Computed values

r²SCAN predicts that ordered In0.25Sc0.25Al0.5N in R-3m, rhombohedral has a theoretical Eg of 1.98 eV.
vdW-DF-cx predicts that NiCu3 in Pm-3m (on the lattice of PtCu3) has a theoretical Eg of 0.00 eV. In experiments on unstrained Cu0.75Ni0.25 (alloy, Fm-3m), the band gap is 0 eV (metallic, no gap).
HSE06 gives LiHgP in F-43m, cubic a theoretical Eg of 0.00 eV.
AM05 predicts that Cu3Al2RhO6 in C2/m, monoclinic has a theoretical Eg of 1.66 eV.